Simulation summary

We ran harmonic transition-state theory on rev-vdW-DF2 on C2_ads → 2 C_ads on RuAl(110) (Al/Ru-term.) (remark: this method missed its lab check on barriers) and found that its log10 of the forward rate constant in s⁻¹ (200 °C) is 1.5, its log10 of the forward rate constant in s⁻¹ (300 °C) is 3.5, its log10 of the forward rate constant in s⁻¹ (400 °C) is 4.9 and its log10 of the backward rate constant in s⁻¹ (300 °C, per site at unit coverages) is -4.2.

We ran harmonic transition-state theory on r2SCAN+rVV10//rev-vdW-DF2 on Ir(acac)(CO)₂(a) → Ir(CO)₂(a) + acac(a) on O-covered Ir(111), 7.4 O per nm² (1.61 nm² cell, acac: acetylacetonate) (remark: the same calculation in rev-vdW-DF2 missed its lab check on clean surfaces' barriers; the barrier may be far too high, as the path may not begin at the reactant's lowest pose; DFT didn't follow the whole path; may be too fast, as any rise to the separated fragments isn't counted) and found that its log10 of the forward rate constant in s⁻¹ (200 °C) is -2.9, its log10 of the forward rate constant in s⁻¹ (300 °C) is -0.1, its log10 of the forward rate constant in s⁻¹ (400 °C) is 1.9 and its log10 of the reaction probability per collision from the gas (300 °C, if the layer doesn't block it) is 0.0.

When the reaction RuCp2* → Ru(Cp)* + (Cp)* on Ru(10-15) precovered with 8.9 O per nm² (1.69 nm² cell) is calculated with harmonic transition-state theory on rev-vdW-DF2 (remark: this method missed its lab check on clean surfaces' barriers; the layer rearranges into a higher form than its reference, and a lower one may exist; an adsorbate's ring lies on the surface, and has nearly left its metal; the layer has a lower arrangement that the search missed; the search may have missed a lower arrangement of the layer; may be too fast, as any rise to the separated fragments isn't counted), the log10 of the forward rate constant in s⁻¹ (200 °C) is 9.1, the log10 of the forward rate constant in s⁻¹ (300 °C) is 9.9 and the log10 of the forward rate constant in s⁻¹ (400 °C) is 10.5.

We ran harmonic transition-state theory on r2SCAN+rVV10//rev-vdW-DF2 on the reaction Al(CH3CH(CH2)CH3)2Cl* → Al(CH3CH(CH2)CH3)Cl* + CH3CH(CH2)CH3* on Al-terminated NiAl(100) (remark: the same calculation in rev-vdW-DF2 missed its lab check on barriers) and found that its log10 of the forward rate constant in s⁻¹ (200 °C) is 8.3, its log10 of the forward rate constant in s⁻¹ (300 °C) is 9.1, its log10 of the forward rate constant in s⁻¹ (400 °C) is 9.6, its log10 of the backward rate constant in s⁻¹ (300 °C, per site at unit coverages) is 4.5 and its log10 of the reaction probability per collision from the gas (300 °C) is 0.0.

We ran harmonic transition-state theory on rev-vdW-DF2 on the reaction Rh(hfac)(CO)₂* → Rh(CF₃C(O)CC(CF₃)O)(CO)₂* + H* on Rh(211) precovered with 5.6 CO per nm² (1.78 nm² cell, hfac: hexafluoroacetylacetonate) (remark: this method missed its lab check on clean surfaces' barriers; may be too fast, as any rise to the separated fragments isn't counted) and found that its log10 of the forward rate constant in s⁻¹ (200 °C) is 4.7, its log10 of the forward rate constant in s⁻¹ (300 °C) is 6.3, its log10 of the forward rate constant in s⁻¹ (400 °C) is 7.4 and its log10 of the reaction probability per collision from the gas (300 °C, if the layer doesn't block it) is 0.0.

When the reaction AlH2(iPr-amd)* → AlH(iPr-amd)* + H* on Al/Cu-terminated θ-CuAl2(101) (iPr-amd: N,N'-diisopropylacetamidinate) is calculated with harmonic transition-state theory on optB88-vdW//rev-vdW-DF2 (remark: the same calculation in rev-vdW-DF2 missed its lab check on barriers), the log10 of the forward rate constant in s⁻¹ (200 °C) is 11.5, the log10 of the forward rate constant in s⁻¹ (300 °C) is 11.8, the log10 of the forward rate constant in s⁻¹ (400 °C) is 12.1, the log10 of the backward rate constant in s⁻¹ (300 °C, per site at unit coverages) is 8.1 and the log10 of the reaction probability per collision from the gas (300 °C) is 0.0.

We ran harmonic transition-state theory on rev-vdW-DF2 on H₂* → 2 H* on Al/Sc-terminated Al₃Sc(111) with 8.6 CH₃ per nm² preadsorbed (1.16 nm² cell) (remark: this method missed its lab check on clean surfaces' barriers) and found that its log10 of the forward rate constant in s⁻¹ (200 °C) is 4.0, its log10 of the forward rate constant in s⁻¹ (300 °C) is 5.0, its log10 of the forward rate constant in s⁻¹ (400 °C) is 5.7, its log10 of the backward rate constant in s⁻¹ (300 °C, per site at unit coverages) is 3.8 and its log10 of the reaction probability per collision from the gas (300 °C, if the layer doesn't block it) is -6.4.

We ran harmonic transition-state theory on r2SCAN+rVV10//rev-vdW-DF2 on F transfer from adsorbed SiF₃CH₃ to the Ni/Si-terminated NiSi(010) surface (unit cell with b < a < c) to give SiF₂CH₃* and F* (remark: the same calculation in rev-vdW-DF2 missed its lab check on barriers) and found that its log10 of the forward rate constant in s⁻¹ (200 °C) is 4.2, its log10 of the forward rate constant in s⁻¹ (300 °C) is 5.5, its log10 of the forward rate constant in s⁻¹ (400 °C) is 6.4, its log10 of the backward rate constant in s⁻¹ (300 °C, per site at unit coverages) is -0.7 and its log10 of the reaction probability per collision from the gas (300 °C) is -7.3.

We ran harmonic transition-state theory on RPBE//rev-vdW-DF2 on HCOOH(ads) → COOH(ads) + H(ads) on Mo(110) at a CO precoverage of 10.7 nm⁻² (1.12 nm² cell) (remark: the barrier may be too high, as the path starts above the reactants' lowest state; the reactant is unbound in this method, so this means little) and found that its log10 of the forward rate constant in s⁻¹ (200 °C) is 2.4, its log10 of the forward rate constant in s⁻¹ (300 °C) is 4.3 and its log10 of the forward rate constant in s⁻¹ (400 °C) is 5.6.

When dissociation of adsorbed SiH₃CH₃ into adsorbed CH₃ and SiH₃ on the Si-terminated (111) surface of C54 TiSi₂ carrying 1.7 C₆H₆ per nm² (1.82 nm² cell) is calculated with harmonic transition-state theory on rev-vdW-DF2 (remark: this method missed its lab check on clean surfaces' barriers; an adsorbed state may be short-lived), the log10 of the forward rate constant in s⁻¹ (200 °C) is 3.4, the log10 of the forward rate constant in s⁻¹ (300 °C) is 4.9 and the log10 of the forward rate constant in s⁻¹ (400 °C) is 6.0.

We ran harmonic transition-state theory on optB88-vdW//rev-vdW-DF2 on the reaction AlCl* + H* → Al* + HCl* on Al-terminated D023-ZrAl3(110) (remark: the same calculation in rev-vdW-DF2 missed its lab check on barriers; only an estimate, as no saddle converged) and found that its log10 of the forward rate constant in s⁻¹ (200 °C, per site at unit coverages) is -6.1, its log10 of the forward rate constant in s⁻¹ (300 °C, per site at unit coverages) is -2.6, its log10 of the forward rate constant in s⁻¹ (400 °C, per site at unit coverages) is -0.2 and its log10 of the backward rate constant in s⁻¹ (300 °C, per site at unit coverages) is 9.8.

We ran harmonic transition-state theory on RPBE//rev-vdW-DF2 on the surface reaction SiF₃I_ads → SiF₂I_ads + F_ads on CoSi₂(110), Co/Si termination (remark: the path may rise further; only an estimate, as no saddle converged; the reactant is unbound in this method, so this means little) and found that its log10 of the forward rate constant in s⁻¹ (200 °C) is 7.0, its log10 of the forward rate constant in s⁻¹ (300 °C) is 7.9 and its log10 of the forward rate constant in s⁻¹ (400 °C) is 8.5.

When the reaction Pt(PF3)2* → Pt(PF3)* + PF3* on Si-terminated PtSi(011) (axes b < a < c) precovered with 10.1 Si per nm² (1.58 nm² cell) is calculated with harmonic transition-state theory on r2SCAN+rVV10//rev-vdW-DF2 (remark: the same calculation in rev-vdW-DF2 missed its lab check on clean surfaces' barriers), the log10 of the forward rate constant in s⁻¹ (200 °C) is 6.1, the log10 of the forward rate constant in s⁻¹ (300 °C) is 7.4, the log10 of the forward rate constant in s⁻¹ (400 °C) is 8.3 and the log10 of the backward rate constant in s⁻¹ (300 °C, per site at unit coverages) is 9.4.

We ran harmonic transition-state theory on r2SCAN+rVV10//rev-vdW-DF2 on SiH₃N(CH₃)₂* dissociation into N(CH₃)₂* and SiH₃* on the Si/Ti-terminated Ti₅Si₃(0001) surface (remark: the same calculation in rev-vdW-DF2 missed its lab check on barriers; run without spin, with rev-vdW-DF2's change with spin added; the program warned about an electronic state; it probably has a faster way to split) and found that its log10 of the forward rate constant in s⁻¹ (200 °C) is 5.7, its log10 of the forward rate constant in s⁻¹ (300 °C) is 7.0, its log10 of the forward rate constant in s⁻¹ (400 °C) is 8.0, its log10 of the backward rate constant in s⁻¹ (300 °C, per site at unit coverages) is 2.1 and its log10 of the reaction probability per collision from the gas (300 °C) is 0.0.

When the reaction Al(CH₃CH(CH₂)CH₃)2(EtCp)* → Al(CH₃CH(CH₂)CH₃)(EtCp)* + CH₃CH(CH₂)CH₃* on Al/Ir-terminated IrAl(110) is calculated with harmonic transition-state theory on r2SCAN+rVV10//rev-vdW-DF2 (remark: the same calculation in rev-vdW-DF2 missed its lab check on barriers; an adsorbate's ring lies on the surface, and has nearly left its metal; only an estimate, as no saddle converged), the log10 of the forward rate constant in s⁻¹ (200 °C) is 7.5, the log10 of the forward rate constant in s⁻¹ (300 °C) is 8.5, the log10 of the forward rate constant in s⁻¹ (400 °C) is 9.3 and the log10 of the backward rate constant in s⁻¹ (300 °C, per site at unit coverages) is 4.3.

When bond scission CH₂CO* → CH₂* + CO* on Si-terminated MnP-structure RhSi(011) (b < a < c) bearing 15.2 Si per nm² (1.58 nm² cell) is calculated with harmonic transition-state theory on optB88-vdW//rev-vdW-DF2 (remark: the same calculation in rev-vdW-DF2 missed its lab check on clean surfaces' barriers), the log10 of the forward rate constant in s⁻¹ (200 °C) is -5.9, the log10 of the forward rate constant in s⁻¹ (300 °C) is -2.5, the log10 of the forward rate constant in s⁻¹ (400 °C) is -0.1 and the log10 of the reaction probability per collision from the gas (300 °C) is -3.6.

We ran harmonic transition-state theory on rev-vdW-DF2 on the elementary step MoCl₅(ads) + H(ads) → MoCl₄(ads) + HCl(ads) on tetragonal MoSi₂(110) (Mo/Si termination) (remark: this method missed its lab check on barriers; the saddle is only one stage's, and another may be higher; DFT didn't follow the whole path) and found that its log10 of the forward rate constant in s⁻¹ (200 °C, per site at unit coverages) is -8.1, its log10 of the forward rate constant in s⁻¹ (300 °C, per site at unit coverages) is -4.4, its log10 of the forward rate constant in s⁻¹ (400 °C, per site at unit coverages) is -1.8 and its log10 of the backward rate constant in s⁻¹ (300 °C, per site at unit coverages) is 0.8.